First-principles data

| Crystal | Symmetry | Case | Functional | Result |
|---|---|---|---|---|
| SnGeSi | Pmm2 | - | RPBE | density of states within about 0.4 eV of the Fermi energy 0.091 states/eV per atom |
| InScAs4N6 | P3m1 | keeping the InScAl4N6 lattice | DFT (PBEsol) | density of states within about 0.4 eV of the Fermi energy 0.286 states/eV per atom |
| ScMnNi2P2 | Pmn2_1 | +3% isotropic strain within the (001) plane | DFT (PBEsol) | density of states within about 0.4 eV of the Fermi energy 0.540 states/eV per atom; spin polarisation near the Fermi level 6.56 %; maximum site-projected spin moment 3.297 Bohr magnetons; ΔE vs. the undeformed cell 15.29 meV per atom; ⟨σ∥⟩ (tension positive) 6.453 GPa |
| In3Ag5O4 | Pm | - | TPSS | density of states within about 0.4 eV of the Fermi energy 0.163 states/eV per atom |
| Fe3NiB4 | Pmn2_1 | +2.25% biaxial strain in (100), no Poisson relaxation | DFT (PBEsol) | density of states within about 0.4 eV of the Fermi energy 0.665 states/eV per atom; spin polarisation near the Fermi level -47.78 %; maximum site-projected spin moment 1.257 Bohr magnetons; ⟨σ∥⟩ (tension positive) 13.86 GPa |
| ζ-Fe2N-type W2C | - | - | DFT (PBE) | density of states within about 0.4 eV of the Fermi energy 0.475 states/eV per atom |
| Ge11C | P3m1 | - | optB86b-vdW | density of states within about 0.4 eV of the Fermi energy 0.087 states/eV per atom |
| TaMo2Cu2Al6 | Cm | - | revTPSS | density of states within about 0.4 eV of the Fermi energy 0.461 states/eV per atom |
| PtSb2 | P-3m1 | - | DFT (r2SCAN) | density of states within about 0.4 eV of the Fermi energy 0.481 states/eV per atom |
| Ru2CoNiSi8 | P4mm | at 3 GPa | DFT (PBE) | density of states within about 0.4 eV of the Fermi energy 0.402 states/eV per atom |
| HfTi3Si8 | C222 | +2% biaxial strain in the (001) plane | DFT (PBEsol) | density of states within about 0.4 eV of the Fermi energy 0.362 states/eV per atom; ⟨σ∥⟩ (tension positive) 6.911 GPa |
| HfNb7N8 | P2/m | - | rSCAN | density of states within about 0.4 eV of the Fermi energy 0.387 states/eV per atom |
| La5Sn3 | P6_3/mcm | +3% biaxial strain in (10-10), no Poisson relaxation | DFT (PBEsol) | density of states within about 0.4 eV of the Fermi energy 1.134 states/eV per atom; ΔE vs. the undeformed cell 18.54 meV per atom; ⟨σ∥⟩ (tension positive) 2.943 GPa |
| MnFe2CoNi8 | Pmm2 | +1.6% biaxial strain in the (010) plane, other dimensions held | DFT (PBEsol) | density of states within about 0.4 eV of the Fermi energy 0.871 states/eV per atom; spin polarisation near the Fermi level -41.94 %; maximum site-projected spin moment 3.237 Bohr magnetons |
| SnPbSi | P3m1 | - | DFT (r2SCAN) | density of states within about 0.4 eV of the Fermi energy 0.248 states/eV per atom |
| Rb2ScTa2O8 | P4/mmm | - | DFT (r2SCAN) | density of states within about 0.4 eV of the Fermi energy 0.363 states/eV per atom |